Compound  Space group  Case  Method  Electron affinity [eV]
Mg2SSe  R3m, No. 160  (11-20) face, 10.1 Å thick film  r2SCAN  2.85